r2SCAN predicts that tetragonal Co2HfIr (P4/mmm) has a net moment of 0.00 μB/atom. r2SCAN gives Mo3S4 (P-1) a net moment of 0.00 μB/atom. r2SCAN+U predicts that green phase BaCuO5Y2 has a net moment of 0.00 μB/atom. r2SCAN+U predicts that AcCuIrO5 (P-1) has a net moment of 0.00 μB/atom. r2SCAN predicts that Li2UZr2S6 (C2/m) has a net moment of 0.00 μB/atom. r2SCAN gives hexagonal InSc2 (P-62m) a net moment of 0.40 μB/atom. r2SCAN+U predicts that orthorhombic Cl2CuF2K2 (Cmce) has a net moment of 0.14 μB/atom. r2SCAN+rVV10 gives monoclinic Cl4O2PuTl2 (C2/m) a net moment of 0.22 μB/atom. r2SCAN+U+rVV10 gives monoclinic Cl6TlV2 (C2/m) a net moment of 0.56 μB/atom. r2SCAN predicts that cubic NiSSe (P213) has a net moment of 0.00 μB/atom. r2SCAN gives orthorhombic GaNiS2 (I212121) a net moment of 0.25 μB/atom. r2SCAN gives monoclinic K3S6Sc2U (C2/m) a net moment of 0.00 μB/atom.